r2SCAN+rVV10 gives α-antimony sesquioxide a heat of formation of -1.44 eV/atom. In the lab, Sb2O3 (Fd-3m) shows a formation enthalpy of -711.3 kJ/mol (cubic, 298 K).
DFT (r2SCAN) predicts that Sc4Ta2C5 (scandium tantalum carbide) (P-3m1, trigonal) has a bulk modulus of 164 GPa.
DFT (r2SCAN) predicts that Cr3Mn13Si6 (P4mm) has a magnetic moment per atom of 0.19 μB/atom.
DFT (r2SCAN) predicts that CuFeS2 (Pna21) has a heat of formation of -0.53 eV/atom. In the lab, CuFeS2 (tetragonal, I-42d) shows a formation enthalpy of -190.4 kJ/mol (298 K).
DFT (r2SCAN) gives Re3B4 (rhenium boride) (P63/mmc, hexagonal) a volume per atom of 9.9 A^3/atom.
DFT (r2SCAN) gives Ti2Ge (titanium germanide) (Pnma, orthorhombic) a heat of formation of -0.63 eV/atom.
hybrid DFT (HSE06) predicts that pyrochlore yttrium hafnate has a theoretical smallest valence-to-conduction band separation at the same k-point of 4.80 eV and a theoretical band gap with SOC of 4.72 eV.
DFT (r2SCAN) predicts that CrMn5RhIr5Pd (I4mm, tetragonal) has a bulk modulus of 212 GPa.
optB86b-vdW predicts that PaNS (Pnma) has a volume per atom of 16.4 A^3/atom.
DFT (r2SCAN) gives the (100) surface plane of LiTb4Ni intermetallic (P4/mcc, tetragonal) a surface energy σ of 0.68 J/m^2.
DFT (r2SCAN) gives Ba4V2O8Te (Cc, monoclinic) a heat of formation of -2.96 eV/atom.
DFT (r2SCAN) predicts that Ru2IrPt2Au2 intermetallic (Pnma, orthorhombic) has a volume per atom of 15.2 A^3/atom.
r2SCAN+rVV10 gives Sn4As3 (R-3m) a weighted surface energy γ̄ (Wulff shape) of 0.58 J/m^2, a relative area of the most exposed facet family in the Wulff construction of 26 %, an equilibrium morphology flatness of 1.12, an elongation of the equilibrium crystal habit of 1, a Wulff shape sphericity Ψ of 0.95 and an energy of formation for a particle 5 nanometres in size of 0.026 eV/atom.
r2SCAN+rVV10 predicts that 1T-HfTe2 (P-3m1) has a sliding barrier ΔE_slide of 3.06 meV/Å^2 and an interlayer sliding barrier (at the harder gap if there are two) of 3.06 meV/Å^2.
DFT (r2SCAN) predicts that Ti8Ru9Ir7Ga8H (Imm2) (no spin) has a ρ of 11.77 g/cc, a cohesive energy (E_coh) of 5.94 eV/atom and a total density of states (TDOS) at E_F of 0.047 per eV per atom.
DFT (r2SCAN) predicts that NaSbTeO6 (P-31c, trigonal) has a bulk modulus of 67 GPa.